Computed values

RPBE on rescaled rev-vdW-DF2 geometries run on inward diffusion of F at the Al-terminated θ-CuAl2(001) surface, the most weakly bound atom of an adsorbed layer of 5.5 F atoms/nm² (4 per cell), with the others left on the surface, from its most stable site up to 2.15 Å deep to that 2.15 to 5 Å deep (remark: not checked against measurements; not the effective barrier, as the route passes a lower minimum that would trap the atom) finished: saddle-point energy relative to the initial site, ZPE not included = 1.48 eV
RPBE on rescaled rev-vdW-DF2 geometries run on outward diffusion of P at the Si-terminated Mo3Si(110) surface, 1.5 P atoms/nm², from its most stable site up to 2.15 Å deep to that on the surface (remark: not checked against measurements; a host atom moved far off its site; metastable, as a structure with a displaced host atom lies lower; the saddle leads to a state with a displaced host atom; not the effective barrier, as the route passes a lower minimum that would trap the atom) finished: saddle-point energy relative to the initial site, ZPE not included = 0.14 eV
rev-vdW-DF2 run on outward F diffusion at the mixed Mo/Si-terminated (110) surface of tetragonal MoSi₂, the most weakly bound atom of an adsorbed layer of 9.3 F atoms/nm² (5 per cell), with the others left on the surface, from its most stable site 2.15 to 4.3 Å deep to that on the surface (remark: not checked against measurements; metastable, as a structure with a displaced host atom lies lower; a lower route may have been missed; the saddle leads to a state with another adatom moved; not the effective barrier, as the route passes a lower minimum that would trap the atom) finished: saddle-point energy relative to the initial site, ZPE not included = 0.01 eV
RPBE on rescaled rev-vdW-DF2 geometries run on inward diffusion of F at γ-TiAl(110) terminated by Al, indices of the four-atom cell, the most weakly bound atom of an adsorbed layer of 4.4 F atoms/nm² (3 per cell), with the others left on the surface, from its most stable site up to 2.15 Å deep to that 2.15 to 5 Å deep (remark: not checked against measurements; not the effective barrier, as the route passes a lower minimum that would trap the atom) finished: saddle-point energy relative to the initial site, ZPE not included = 0.52 eV
rev-vdW-DF2 run on outward O diffusion at the Ni-terminated (100) facet of δ-Ni₂Si, cell axes b < a < c, 1.9 O per nm², starting at the favoured site 2.15–4.3 Å deep and ending at the favoured site ≤ 2.15 Å deep (remark: not checked against measurements; a lower route may have been missed; not the effective barrier, as the route passes a lower minimum that would trap the atom) finished: saddle-point energy relative to the initial site, ZPE not included = 1.12 eV
BEEF-vdW on rescaled rev-vdW-DF2 geometries run on outward diffusion of O at the Al-terminated Al3Ta(110) surface, 1.4 O atoms/nm², from its most stable site 2.15 to 5 Å deep to that up to 2.15 Å deep (remark: not checked against measurements; not the effective barrier, as the route passes a lower minimum that would trap the atom) finished: saddle-point energy relative to the initial site, ZPE not included = 0.41 eV
r2SCAN+rVV10 on rescaled rev-vdW-DF2 geometries run on outward diffusion of O at the Si-terminated NbSi2(10-12) surface, 1.0 O atoms/nm², from its most stable site 2.15 to 4.3 Å deep to that up to 2.15 Å deep (remark: not checked against measurements; a lower route may have been missed; not the effective barrier, as the route passes a lower minimum that would trap the atom) finished: saddle-point energy relative to the initial site, ZPE not included = 0.81 eV
r2SCAN+rVV10 on rescaled rev-vdW-DF2 geometries run on O out-diffusion at the Pt(111) surface, O coverage 10.6 nm⁻² (5 per cell), least strongly bound atom, lowest-energy site at depth 2.15–4.3 Å → lowest-energy subsurface site at depth ≤ 2.15 Å, others stay on the surface (remark: not checked against measurements; the layer reconstructs the surface, and other reconstructions may be lower; a whole plane shifted sideways, so it may depend on the slab's size; metastable, as a structure with a displaced host atom lies lower; the saddle leads to a state with a displaced host atom; not the effective barrier, as the route passes a lower minimum that would trap the atom) finished: saddle-point energy relative to the initial site, ZPE not included = 0.23 eV
r2SCAN+rVV10 on rescaled rev-vdW-DF2 geometries run on outward diffusion of O at the TiN(100) surface, O coverage 5.6 nm⁻² (4 per cell), least strongly bound atom, lowest-energy site at depth 2.15–4.3 Å → lowest-energy subsurface site at depth ≤ 2.15 Å, others stay on the surface (remark: not checked against measurements; metastable, as a structure with a displaced host atom lies over 1 eV lower; the saddle leads to a state with a displaced host atom; not the effective barrier, as the route passes a lower minimum that would trap the atom) finished: saddle-point energy relative to the initial site, ZPE not included = 1.59 eV
RPBE on rescaled rev-vdW-DF2 geometries run on fluorine in-diffusion at the stepped Rh(211) surface, most weakly bound atom of a 5.6 atoms/nm² F adlayer (4 per cell), the rest remaining adsorbed, from its most stable subsurface site within 2.15 Å of the surface to its most stable site at a depth of 2.15–4.3 Å (remark: not checked against measurements; metastable, as a structure with a displaced host atom lies lower; the saddle leads to a state with a displaced host atom; not the effective barrier, as the route passes a lower minimum that would trap the atom) finished: saddle-point energy relative to the initial site, ZPE not included = 0.49 eV
rev-vdW-DF2 run on near-surface diffusion of atomic O into the Ru(101̄0) slab, most weakly bound atom of a 4.3 atoms/nm² O adlayer (3 per cell), the rest remaining adsorbed, from its most stable subsurface site within 2.15 Å of the surface to its most stable site at a depth of 2.15–4.3 Å (remark: not checked against measurements; not the effective barrier, as the route passes a lower minimum that would trap the atom) finished: saddle-point energy relative to the initial site, ZPE not included = 1.96 eV
BEEF-vdW on rescaled rev-vdW-DF2 geometries run on F diffusion from a deeper to a shallower site at Co/Si-terminated CoSi(100), F coverage 5.1 nm⁻² (4 per cell), least strongly bound atom, lowest-energy site at depth 2.15–4.3 Å → lowest-energy subsurface site at depth ≤ 2.15 Å, others stay on the surface (remark: not checked against measurements; metastable, as a structure with a displaced host atom lies lower; the saddle leads to a state with a displaced host atom; not the effective barrier, as the route passes a lower minimum that would trap the atom) finished: saddle-point energy relative to the initial site, ZPE not included = 0.50 eV
rev-vdW-DF2 run on B out-diffusion at the Ir(100) surface, 1.7 B nm⁻², initial state: lowest-energy site 2.15–4.3 Å deep, final state: lowest-energy site ≤ 2.15 Å deep (remark: not checked against measurements; the real surface reconstructs, unlike this one; the saddle leads to a state with a displaced host atom; not the effective barrier, as the route passes a lower minimum that would trap the atom) finished: saddle-point energy relative to the initial site, ZPE not included = 1.84 eV
BEEF-vdW on rescaled rev-vdW-DF2 geometries run on N diffusion from a deeper to a shallower site at Ni/Si-terminated NiSi(010), axes b < a < c, the most weakly bound atom of an adsorbed layer of 5.2 N atoms/nm² (3 per cell), with the others left on the surface, from its most stable site 2.15 to 4.3 Å deep to that up to 2.15 Å deep (remark: not checked against measurements; not the effective barrier, as the route passes a lower minimum that would trap the atom) finished: saddle-point energy relative to the initial site, ZPE not included = 1.00 eV
RPBE on rescaled rev-vdW-DF2 geometries run on outward Si migration at ferromagnetic Ni(100), 1.8 Si atoms/nm² coverage, out of the favoured site 2.15 to 4.3 Å below the surface into the favoured surface site (remark: not checked against measurements; metastable, as a structure with a displaced host atom lies over 1 eV lower; the saddle leads to a state with a displaced host atom; not the effective barrier, as the route passes a lower minimum that would trap the atom) finished: saddle-point energy relative to the initial site, ZPE not included = 0.12 eV